Simulation summary

A (103)-oriented surface of tetragonal tungsten boride (W₂B) (space group I4/mcm) was studied in r2SCAN meta-GGA, where its surface energy per unit area equals 3.46 J/m2. the (011̄) triclinic In₈Rh(PF₆)₇F₆ surface (space group P1) was studied in r2SCAN meta-GGA, where its surface energy per unit area equals 0.07 J/m2. the (111̄) monoclinic MnSiO₃ surface (space group C2/c) was studied in r2SCAN meta-GGA, where its surface energy per unit area equals 1.16 J/m2. Within r2SCAN meta-GGA, the (213) tetragonal intermetallic LiPd₂Tl surface (space group I4/mmm) is found to have a surface energy per unit area of 1.02 J/m2. A (100)-oriented surface of orthorhombic gold germanide (Au₂Ge) (space group Pbcn) was studied in r2SCAN meta-GGA, where its surface energy per unit area equals 0.35 J/m2. A (001)-oriented surface of orthorhombic strontium yttrium silver selenide (SrYAgSe₃) (space group Cmcm) was studied in r2SCAN meta-GGA, where its surface energy per unit area equals 0.52 J/m2. The (100) surface of pyrite-type CdSe2 (space group Pa-3) was studied in r2SCAN+rVV10, where its surface energy per unit area equals 0.41 J/m2. the (120) orthorhombic intermetallic TiCuAl surface (space group Amm2) was studied in r2SCAN meta-GGA, where its surface energy per unit area equals 1.98 J/m2. Within DFT (PBEsol), the (110) Cr3Si-type Nb₃Pt surface is found to have a surface energy per unit area of 2.86 J/m2. Within r2SCAN meta-GGA, a (221̄)-oriented surface of monoclinic palladium gold boride (Pd₄AuB) (space group C2/c) is found to have a surface energy per unit area of 1.43 J/m2. A (100)-oriented surface of cubic scandium tin nitride (Sc₃SnN) (space group Pm3̄m) was studied in r2SCAN+rVV10, where its surface energy per unit area equals 1.37 J/m2. Within r2SCAN meta-GGA, a (110)-oriented surface of monoclinic calcium lanthanum oxide (Ca₃La₄O₉) (space group Cc) is found to have a surface energy per unit area of 1.07 J/m2. Within r2SCAN meta-GGA, the (102) orthorhombic intermetallic ThPd surface (space group Pnma) is found to have a surface energy per unit area of 1.24 J/m2. Within r2SCAN meta-GGA, the (211) cubic intermetallic MgPt₇ surface (space group Fm3̄m) is found to have a surface energy per unit area of 1.92 J/m2. Within r2SCAN+D4, the (001) tetragonal Bi₂OSe₂ surface (space group P4/nmm) is found to have a surface energy per unit area of 0.25 J/m2. the (116) ThCr2Si2-type SmCo₂Si₂ surface (spin polarization neglected) was studied in r2SCAN meta-GGA, where its surface energy per unit area equals 1.93 J/m2.